DFT (r2SCAN) predicts that Tl₂CdSe₂ (Pbam) has a bulk modulus of 15 GPa.

HSE12 predicts that the MgZnS₂(112̄0) surface (P3m1) (t_film = 7.8 Å) has an EA of 2.79 eV.

GW (G₀W₀@r2SCAN) gives W substituting for Hf in HfO2 (Pca21) (1 in 8) a computed ε(lowest unoccupied) − ε(highest occupied) of 2.814 eV.

Experimentally, SiO2 (quartz, P3121) has a mean surface energy of 0.78 J/m² (powder). DFT (LDA) predicts that the (0001) surface of alpha-quartz SiO2 (P3221) (9.1 Å film) (remark: doubtful: it includes the strain energy of another functional's geometry) has a surface energy of 2.54 J/m².

hybrid DFT (HSE06) gives the Ba₃Au(1 1 0) surface (Cmcm) (t_film = 8.4 Å) (remark: doubtful: it includes the strain energy of another functional's geometry) a surface energy of 0.40 J/m².

DFT (r2SCAN) gives N at the O position in Sc₃GaO (Pm3̄m) (substitution level 1/7) a lattice parameter a of 4.341 Å, a doped-site bond distance d_avg, averaged over the 6 nearest neighbours of 2.156 Å and a relative variation of the volume per atom of 0.324 %.

DFT (PBEsol) predicts that Ag₃AuCd₂O₈ (P1̄) has an average electron effective mass of 3.14 m0.

hybrid DFT (HSE06) predicts that the Ga₂AlNP₂(1 0 0) surface (I4̄m2) (t_film = 7.3 Å) has an EA of 4.11 eV.

DFT (LDA) predicts that TiVO₄ (Pmma) (remark: doubtful: it includes the strain energy of another functional's geometry) has a ΔE_f of -3.13 eV per atom.

hybrid DFT (HSE06) predicts that CuAg₃Al₄O₈ (R3̄m) has a computed E_gap of 2.84 eV.

hybrid DFT (HSE06) predicts that Zn₃SiGe₂P₆ (C2) has a ΔE_f of -0.28 eV per atom.

hybrid DFT (HSE06) gives a neutral Sc vacancy (site 1 of 2) in Sc₂S (P6₃mc) (periodic cell with 24 atoms) a near-Fermi-level density of states (DOS, window half-width ≈ 0.4 eV) of 0.621 states/eV per atom.

DFT (PBEsol) gives the Hf₆PtTe₂(101̄0) surface (P6̄2m) (t_film = 13.2 Å) a near-Fermi-level density of states (DOS, window half-width ≈ 0.2 eV) of 0.910 states/eV per atom.

BLYP predicts that the LaAuZn₂(0 0 1) surface (Cmcm) (t_film = 13.5 Å) has a near-Fermi-level density of states (DOS, window half-width ≈ 0.2 eV) of 0.736 states/eV per atom.

WC predicts that the LiAs(0 1 0) surface (P2₁/c) (t_film = 10.5 Å) has a surface energy of 0.74 J/m².

hybrid DFT (HSE06) gives Mn substituting for Ir in IrPtTe6 (R-3) (1 in 4) a net spin magnetization integrated over the cell of 3.397 Bohr magnetons and a maximum atom-resolved spin moment of 3.827 Bohr magnetons.

rVV10 gives P at the S position (next to 2 Sn and 1 Ti) in ZrTiSn₂S₈ (P2/m) (substitution level 1/16) a ΔE_sub of 1.86 eV.

DFT (r2SCAN) gives Ge at the In position (site 4 of 4) in In₄Au₃SnBi (P3m1) (substitution level 1/16) a lattice parameter a of 4.652 Å, a unit cell dimension c of 11.88 Å, a doped-site bond distance d_avg, averaged over the 10 nearest neighbours of 3.182 Å and a relative variation of the volume per atom of -0.505 %.

DFT (PBEsol) predicts that the TaCo₄Ga₃(1 0 0) surface (I4/mmm) (t_film = 4.1 Å) has a magnetic moment of 0.00 μB/atom.

v2-sregTM gives the (101) surface of PtIn4 (P4/nbm) (8.5 Å film) a work function of 4.24 eV.

Experiment gives undoped KTaO3 (perovskite) a band gap of 3.5 eV (indirect). DFT (LDA) gives a neutral H interstitial defect in KTaO₃ (Cmmm) (periodic cell with 30 atoms) a computed largest E_g near the Fermi energy of 2.368 eV and a computed ε(lowest unoccupied) − ε(highest occupied) of 0.000 eV.

DFT (r2SCAN) predicts that Cd at the Cu position (next to 8 In and 2 Ni) in NiAgCu₂In₈ (C222) (substitution level 1/6) has a near-Fermi-level density of states (DOS, window half-width ≈ 0.4 eV) of 0.376 states/eV per atom.

DFT (r2SCAN) predicts that W at the Pt position (site 1 of 2) in D0c Pt₃Al (dopant: W, 4.17%) has a near-Fermi-level density of states (DOS, window half-width ≈ 0.4 eV) of 0.486 states/eV per atom.

rVV10 gives HfSn₃S₅Se₃ (Pm) a bulk modulus of 34 GPa.

DFT (r2SCAN) predicts that Ir substituting for Sn in delta-AuSn (P63/mmc) (1 in 16) has a near-Fermi-level density of states (DOS, window half-width ≈ 0.4 eV) of 0.389 states/eV per atom.

DFT (r2SCAN) predicts that Mn at the Re position in a sheet of ReOF₂ (substitution level 1/8) (remark: doubtful) has an EA of 7.12 eV.

HSEsol gives Mg5ZrTa3 (Imm2) an atomic volume of 20.2 Å³/atom.

DFT (LDA) predicts that a (010) film of NiAgSe₃ (with a thickness of about 12 Å, orientation given in the ordered crystal's own axes) has a near-Fermi-level density of states (DOS, window half-width ≈ 0.2 eV) of 0.663 states/eV per atom.

rev-vdW-DF2 predicts that the BaCa₃Se₄(1 1 0) surface (P4/mmm) (t_film = 12.2 Å) has an EA of 2.50 eV.

hybrid DFT (HSE06) predicts that neutral Pt on the Nb site (site 2 of 2) in a sheet of PtSnNb₂S₈ (periodic cell with 36 atoms) (remark: doubtful) has a work function of 5.83 eV.

WC predicts that Li2YLuF8 (I-4) has a Hill shear modulus of 27.04 GPa, a VRH-averaged elastic modulus E of 73.46 GPa, an ω_max(Γ) of the simulation cell of 490.0 cm^-1, a Poisson's ratio (Hill) of 0.358, an isotropic aggregate V_P of 4.927 km/s and a polycrystalline transverse sound velocity of 2.314 km/s.

mBEEF predicts that 1T-VS₂ has a near-Fermi-level density of states (DOS, window half-width ≈ 0.4 eV) of 0.533 states/eV per atom, a DOS spin polarization near E_F of 82.44 % and a maximum atom-resolved spin moment of 1.310 Bohr magnetons.